{"compound": "reaction Al(N(CH3)2)2* → Al(N(CH3)2)* + N(CH3)2* on Al-terminated Ni2Al3(10-11)", "method": "optB88-vdW//rev-vdW-DF2", "remark": "this method puts whole depositions too far uphill", "reaction energy relative to isolated adsorbed species, without coadsorbate interactions [eV]": -0.11}
{"compound": "aqueous cleavage of the Ge-O bond of Ge(GeH3)(OH)2-OGeH3 (a cluster model of germanium's native oxide) by F⁻", "system": "3 extra explicit H2O, [etchant] = 1 M, associative pathway", "method": "PBE0-D3(BJ)/SMD//B3LYP-D4", "remark": "this method missed its lab check", "Gibbs energy change ΔG for forming the prereaction complex from the separated reactants at 25 °C [kJ mol⁻¹]": 24.6, "Gibbs free energy of the first transition state (Ge-F bond formation) relative to the separated reactants at 25 °C [kJ mol⁻¹]": 48.1, "relative Gibbs energy of the intermediate adduct (25 °C, separated reactants taken as zero) [kJ mol⁻¹]": 37.9, "ΔG_TS2 relative to the free reactants (Ge-O breaking, T = 25 °C) [kJ mol⁻¹]": 73.8, "product-complex free energy at 25 °C, referenced to the free reactants [kJ mol⁻¹]": 41.0}